Simulation summary

| Crystal | Symmetry | Case | Theory | Shortest Hf–Hf distance [angstrom] | Minimum Hf–Al nearest-neighbor distance [angstrom] | Shortest Al–Al distance [angstrom] |
|---|---|---|---|---|---|---|
| Al3Hf | I4/mmm | randomly placed Hf atoms on Al sites, D022 structure, 6.2 per 100 lattice sites, or 8% of the Al sites | PBEsol | 2.88 | 2.70 | 2.66 |